Calculated properties

* Si, complex formed by a substitutional germanium dopant and a substitutional nitrogen dopant, charge -1, C3v symmetry, local vibrational mode: the only one, 2-fold degenerate: DFT (r2SCAN) fraction of the mode's kinetic energy localized on the defect's N atom 0.78, fraction of the mode's kinetic energy on a Si atom 1.83 Å from the defect's N atom (largest fraction among 3 such atoms) 0.07, 2nd largest fractional contribution to the mode kinetic energy among the 3 Si neighbours 1.83 Å away from the N of the defect 0.07, 3rd largest fractional contribution to the mode kinetic energy among the 3 Si neighbors 1.83 Å away from the N of the defect 0.07
* monoclinic HfO2, complex formed by silicon on the hafnium site and an interstitial copper atom, charge -1, C1 symmetry, local vibrational mode: the 2nd highest of 2, mainly a stretch of O-Si: DFT (r2SCAN) (remark: may lie within the host's longitudinal optical band) KE(O)/KE(mode) for O at 1.68 Å from defect Si (higher ratio of 2 such atoms) 0.55, fraction of the mode's kinetic energy localized on the defect's Si atom 0.18, squared amplitude of the normalized mass-weighted eigenvector on an O atom close to the defect 0.09, mode kinetic energy fraction on O at 1.68 Å from the defect Si atom (lower value of 2 such neighbors) 0.03